DFT results

gaseous InEtCl2, name: dichloro(ethyl)indium; ωB97X-D3(BJ); zero-point energy: 1.837 eV
gaseous SiF2(NH2)2, name: diaminodifluorosilane; ωB97X-D3(BJ); zero-point energy: 1.621 eV